compound  functional  remark  result
Ta<sub>4</sub>AlC<sub>3</sub>(0001) with a Ti<sub>8</sub>C<sub>5</sub>(0001) overlayer  r2SCAN+rVV10  -  work of separation W<sub>sep</sub> 5.80 J/m^2; shortest distance across the interface 2.20 Å; contact potential difference (CPD) -0.18 eV
SnSe(100) [Pnma] with an Y<sub>2</sub>SiO<sub>5</sub>(11-1) overlayer  r2SCAN+rVV10  -  work of separation W<sub>sep</sub> 0.69 J/m^2; shortest distance across the interface 2.20 Å; interface dipole Δ -1.07 eV
CoAsS(010) with a Tc(10-10) overlayer  r2SCAN+rVV10  this method failed a lab check: work of separation  work of separation W<sub>sep</sub> 2.96 J/m^2
Ti<sub>2</sub>N(111) with a HfSiS(001) overlayer  r2SCAN+rVV10  -  work of separation W<sub>sep</sub> 2.11 J/m^2; shortest distance across the interface 2.34 Å; contact potential difference (CPD) 0.34 eV